Computed values

- homogeneous gas reaction MoCl5 + SiHCl → Mo(SiHCl2)Cl4 (bond insertion): PW6B95-D3(BJ)//ωB97X-D3(BJ) (remark: the same calculation in ωB97M-V missed its lab check on transition metals' reaction enthalpies; an atom bridges the metal and another atom in the product) reaction enthalpy at 298 K -255.5 kJ/mol
- the gas-phase abstraction SiH3N(CH3)2 + O → SiH3N(CH2)(CH3) + OH: PW6B95-D3(BJ)//ωB97X-D3(BJ) reaction enthalpy at 298 K -49.6 kJ/mol